Relaxed structures from a DFT study of the reaction NiCp(NO)* → Ni(cyclo[CCHCHCHCH])(NO)* + H* on Al/Ni-terminated NiAl(110) precovered with 10.7 H per nm²

They can include metastable forms and reference structures, such as a clean host or a free molecule. Learned potentials proposed many of the starting structures, and made any amorphous part.

A slab (Al32H10Ni32), relaxed in rev-vdW-DF2 with the first 32 atoms held:
74
Lattice="9.9787 0 0 -3.3262 9.408 0 0 0 25" pbc="T T F"
Ni 0 0 6
Al 2.495 0 6
Ni 4.989 0 6
Al 7.484 0 6
Al -0.832 2.352 6
Ni 1.663 2.352 6
Al 4.158 2.352 6
Ni 6.652 2.352 6
Ni -1.663 4.704 6
Al 0.832 4.704 6
Ni 3.326 4.704 6
Al 5.821 4.704 6
Al -2.495 7.056 6
Ni 0 7.056 6
Al 2.495 7.056 6
Ni 4.989 7.056 6
Al 0.832 1.176 8.037
Ni 3.326 1.176 8.037
Al 5.821 1.176 8.037
Ni 8.316 1.176 8.037
Ni 0 3.528 8.037
Al 2.495 3.528 8.037
Ni 4.989 3.528 8.037
Al 7.484 3.528 8.037
Al -0.832 5.88 8.037
Ni 1.663 5.88 8.037
Al 4.158 5.88 8.037
Ni 6.653 5.88 8.037
Ni -1.663 8.232 8.037
Al 0.832 8.232 8.037
Ni 3.326 8.232 8.037
Al 5.821 8.232 8.037
Al 0.831 4.72 10.019
Al 2.502 7.051 9.996
Al 4.143 9.404 10.02
Ni -0.003 0.043 10.096
Al 2.474 0.015 10.118
Ni 1.622 2.341 10.095
Al 4.131 2.322 10.062
Ni 6.646 2.337 10.127
Al 9.118 2.374 10.131
Ni -1.651 4.716 10.126
Ni 3.329 4.696 10.051
Al 5.838 4.692 10.091
Al -2.476 7.092 10.062
Ni 0.009 7.073 10.052
Ni 4.998 7.056 10.051
Ni 1.649 9.394 10.053
Ni 1.75 5.923 12.002
Ni 3.316 8.137 12.002
Ni 8.195 1.01 12.135
Al 5.772 1.156 12.098
Ni 4.958 3.469 12.055
Al 2.511 3.568 12.056
Ni 0.119 3.7 12.133
Al 4.236 5.825 12.132
Al -0.83 5.935 12.098
Ni 6.698 5.929 12.055
Al 0.819 8.241 12.079
Al 5.788 8.204 12.055
Al 0.676 1.286 12.179
Al 7.462 3.544 12.202
Ni 3.334 1.168 12.297
Ni -1.655 8.23 12.298
H 7.046 0.08 12.989
H 0.609 5.094 12.988
H 2.271 7.215 12.981
H 1.962 0.378 13.087
H 3.76 2.658 13.064
H 7.062 7.33 13.064
H 4.365 0.396 13.256
H 9.238 0.734 13.292
H 0.744 2.814 13.285
H -0.583 7.514 13.256
